Computed values

* NbSi4C5 [I-4m2], Ge substituting for C (site 2 of 3), 1 in 25: GGA-PBEsol electronic density of states near the Fermi level (within about 0.4 eV) 0.278 states/eV per atom
* Pd5ZnP [P4/mmm]: HSE electronic density of states near the Fermi level (within about 0.4 eV) 0.280 states/eV per atom
* MgHfPd2 [Fm-3m], Ti substituting for Hf, 1 in 8: r²SCAN electronic density of states near the Fermi level (within about 0.4 eV) 0.589 states/eV per atom
* Mg2Hf2Pt3 [R-3m]: optB88-vdW electronic density of states near the Fermi level (within about 0.4 eV) 0.450 states/eV per atom
* TaW2MoP4 [P3m1, #156], Hf_W defect (site 1 of 2), site fraction 1/8: r²SCAN electronic density of states near the Fermi level (within about 0.4 eV) 0.373 states/eV per atom
* Hf6PdAs2 [P31m, #157], neutral V_As defect, 27-atom supercell: r²SCAN electronic density of states near the Fermi level (within about 0.4 eV) 0.716 states/eV per atom
* SrPd2Bi2 [P-1, #2], Mg_Bi defect (5-fold site), site fraction 1/12: HSE electronic density of states near the Fermi level (within about 0.4 eV) 0.386 states/eV per atom
* La5Pb2O12 [C2/m, #12]: r²SCAN electronic density of states near the Fermi level (within about 0.4 eV) 0.961 states/eV per atom, G_Hill 43.99 GPa, VRH Young's modulus 118.0 GPa, Voigt-Reuss-Hill Poisson ratio ν_VRH 0.341, vL (polycrystal) 5.136 km s⁻¹, polycrystalline shear wave velocity 2.525 km s⁻¹
* CuSn2S4 [Fd-3m], neutral S vacancy, 28-atom cell: r²SCAN electronic density of states near the Fermi level (within about 0.4 eV) 0.188 states/eV per atom
* Ca2Rh3As [R-3m, #166], Ni_Rh defect, site fraction 1/12: HSE electronic density of states near the Fermi level (within about 0.4 eV) 0.363 states/eV per atom
* CeNi2Al3 [P6/mmm]: r2SCAN+rVV10+SOC electronic density of states near the Fermi level (within about 0.4 eV) 1.194 states/eV per atom
* Ti2AlC MAX phase [P63/mmc]: LDA electronic density of states near the Fermi level (within about 0.4 eV) 0.406 states/eV per atom